Simulation summary

- A15 PbNb3: DFT (LDA) DOS near E_F (about ±0.4 eV) 1.202 states/eV per atom
- CsTlClI [P4mm], (110) surface, 10.2 Å film: DFT-PBEsol calculated direct band gap 2.737 eV
- AlSe [C2/m], nanosheet, 1 layer: DFT (r2SCAN) EA 3.37 eV
- Ni2SbAs [P-6m2], (11-20) surface, 5.6 Å film: DFT-PBEsol work function Φ 4.73 eV